formula  functional  remark  adsorption energy (negative values indicate binding) [eV]  E_f [H2O(g)/SiH4(g)/H2(g) reference] [eV]
SiH3OH adsorbed on Mo(110)  RPBE//rev-vdW-DF2  the same calculation in rev-vdW-DF2 missed its lab check; some starts fell apart, so it may be short-lived  -1.91  -2.42